Calculated properties

* reaction chd* → cyclo[CH2CHCHCHCHCH]* + H* on Ru(0001) precovered with 2.5 acac per nm², 1.59 nm² cell, acac: acetylacetonate, chd: 1,3-cyclohexadiene: optB88-vdW//rev-vdW-DF2 (remark: the same calculation in rev-vdW-DF2 missed its lab check on clean surfaces' barriers; the clean surface's cell may differ in width) ΔE_TS relative to the clean surface (gas-phase reference for both) 0.82 eV
* reaction Ti(N(CH3)2)2Cl2* → Ti(N(CH3)2)2Cl* + Cl* on Al-terminated γ-TiAl(110) precovered with 7.3 Cl per nm², 1.37 nm² cell: optB88-vdW//rev-vdW-DF2 (remark: the same calculation in rev-vdW-DF2 missed its lab check on clean surfaces' barriers; the layer has a lower arrangement that the search missed; the saddle has no imaginary mode on a rigid slab; the surface itself rearranges; counts from the reactant's rearranged layer; the top may be too high, as its layer is in a higher form than the reactant's; the search may have missed a lower arrangement of the layer; may include a further rebuilding of the surface; the layer is metastable; it binds differently on the clean surface) ΔE_TS relative to the clean surface (gas-phase reference for both) 1.43 eV